First-principles data

ordered Ta0.5Nb0.5W3 (space group P4/mmm) by PET-MAD-S 1.6 (machine-learned potential) → elastic constant C44 106.7 GPa, Poisson's ratio (Hill average) 0.283, longitudinal speed of sound in a polycrystal 4.460 km/s, transverse speed of sound in a polycrystal 2.454 km/s, elastic Debye temperature 320.5 K
Ni2Cu4Al9 (space group P-3m1) by EAM (force field) → elastic constant C44 17.17 GPa, Poisson's ratio (Hill average) 0.450, longitudinal speed of sound in a polycrystal 4.842 km/s, transverse speed of sound in a polycrystal 1.466 km/s, elastic Debye temperature 197.8 K
Ba2Ca2AsBiS (space group I4mm) by MACE-MPA-0+D3(BJ) (machine-learned potential) → elastic constant C44 7.53 GPa, Poisson's ratio (Hill average) 0.287, longitudinal speed of sound in a polycrystal 3.539 km/s, transverse speed of sound in a polycrystal 1.933 km/s, elastic Debye temperature 199.3 K
Cu3AuS2 (space group R32) by SG4 → elastic constant C44 -0.51 GPa
CoCu7 (space group P-6m2) by SevenNet-l3i5 (machine-learned potential) → elastic constant C44 47.90 GPa, Poisson's ratio (Hill average) 0.371, longitudinal speed of sound in a polycrystal 5.349 km/s, transverse speed of sound in a polycrystal 2.418 km/s, elastic Debye temperature 357.0 K
YNi3B2 (space group P6/mmm) by SevenNet-0 (machine-learned potential) → elastic constant C44 100.5 GPa, Poisson's ratio (Hill average) 0.299, longitudinal speed of sound in a polycrystal 6.399 km/s, transverse speed of sound in a polycrystal 3.427 km/s, elastic Debye temperature 510.9 K
LiMgPtPb (space group F-43m) by HSE06 → elastic constant C44 55.17 GPa, Poisson's ratio (Hill average) 0.320, longitudinal speed of sound in a polycrystal 3.488 km/s, transverse speed of sound in a polycrystal 1.796 km/s, elastic Debye temperature 229.3 K
CaCo2Si2 (space group I4/mmm) by PET-OMat-S (machine-learned potential) → elastic constant C44 82.23 GPa, Poisson's ratio (Hill average) 0.216, longitudinal speed of sound in a polycrystal 6.709 km/s, transverse speed of sound in a polycrystal 4.040 km/s, elastic Debye temperature 538.9 K